Simulation summary

Within HSE06, substitutional Pd on the Al site in alpha-Al2O3 (charge -1, spin 1, about C3 symmetry, nucleus: Al with 6 O at 1.79 to 2.01 Å, 3.22 Å from the atom with the most spin, mean of 3 alike) (remark: the isotropic part lacks core polarization) is found to have a smallest-magnitude principal value of the ²⁷Al hyperfine tensor of -0.69 MHz, an intermediate-magnitude principal value of the ²⁷Al hyperfine tensor of -1.85 MHz and a principal ²⁷Al hyperfine coupling of largest magnitude of -2.25 MHz.

A complex of substitutional Nb on the Zr site and substitutional Ga on the Zr site in monoclinic ZrO2 (charge -1, spin 1/2, about C1 symmetry, nucleus: O with 1 Nb at 2.13 Å and 3 Zr at 2.16 to 2.28 Å, 2.13 Å from the atom with the most spin) was studied in r²SCAN on HSE06 geometries, where its eQV_zz/h at the ¹⁷O nucleus equals 1.13 MHz and its Voronoi spin population of the atom equals 0.022 electrons.

The 12 O atoms (those within 4 Å of the defect) at an O vacancy (charge +2; the missing O was bonded to 4 In; nearest metals In at 2.1 Å, In at 2.4 Å, In at 2.4 Å, In at 2.7 Å and In at 3.6 Å) in amorphous In-Ga-Zn oxide (In:Ga:Zn = 10:1:1) was studied in r2SCAN (remark: not checked against measurements; a learned potential made the glass; without the cell's charged background, about 0.2 eV higher per unit of positive charge), where its mean O 1s binding energy shift in the initial-state approximation, relative to the same atoms without the defect equals 0.24 eV.

Within ωB97M-V//ωB97X-D3(BJ), the gas-phase reaction of NiCl2 with HN(CH3)2 giving Ni(N(CH3)2)Cl and HCl is found to have an Eckart tunneling coefficient of the highest-lying transition state at 100 °C of 1, an Eckart tunneling coefficient of the highest-lying transition state at 200 °C of 1, an Eckart tunneling coefficient of the highest-lying transition state at 300 °C of 1 and an Eckart tunneling coefficient of the highest-lying transition state at 400 °C of 1.

A complex of substitutional Sn on the Ga site and substitutional Sc on the Ga site in GaN (charge +1, atom: Sn with 4 N at 2.03 to 2.05 Å, part of the defect) was studied in r²SCAN ΔSCF (remark: such values missed their lab check, which had only other elements), where its Sn 3d core-level binding energy shift relative to substitutional Sn on the Ga site in charge state +1 equals -0.04 eV, its initial-state component of the Sn 3d XPS chemical shift, referenced to tin substituting for gallium in the +1 charge state equals -0.03 eV and its core-hole screening contribution to the Sn 3d binding-energy shift with respect to substitutional Sn_Ga with charge +1 equals -0.01 eV.

Within optB88-vdW//rev-vdW-DF2, the net reaction RuF5 (gas) + 4/3 Al(CH3)3 (gas) ⟶ RuAl (solid) + 1/3 AlF3 (gas) + 4 CH3F (gas) (remark: this method missed its lab check, putting depositions too far uphill) is found to have an electronic contribution to the reaction energy of -4.81 eV, a Gibbs free energy of reaction at 200 °C and 1 bar partial pressure of each gas of -5.45 eV, a Gibbs free energy of reaction at 300 °C and 1 bar partial pressure of each gas of -5.61 eV and a Gibbs free energy of reaction at 400 °C and 1 bar partial pressure of each gas of -5.76 eV.

The reaction Si-O + CH3OH → Si-OCH3 + H-O of one molecule with one Si-O bond in non-crystalline Zn2SiO4 (one site chosen for a low-lying TS, bond length 1.58 Å, attacked Si neighbors: 4 O, leaving O neighbors: 1 Si + 1 Zn, Si–O–Zn angle: 136°) was studied in r²SCAN+rVV10 (remark: a learned potential made the glass; other bonds change too; counted from a lower form of the glass), where its change in zero-point energy on forming the prereaction complex from the gas-phase molecule and the empty glass equals 0.11 eV.

the Hf impurity in the bcc-Mo Σ3(110) twist GB (one segregated atom for every 0.84 nm² of boundary) was studied in PBEsol (remark: only its sign in r2SCAN was checked against measurements), where its effect of solute on work of separation, per solute atom, Rice-Wang (positive = cohesion-enhancing, negative = embrittling), ground-state solute site on either fracture surface equals -0.77 eV.